Ba2AsI in R-3m, no. 166
functional: PET-OMAD-S (machine-learned potential)
bulk modulus B: 24 GPa

AgAl4 in I4/mmm, no. 139
functional: DFT-PBEsol
bulk modulus B: 92 GPa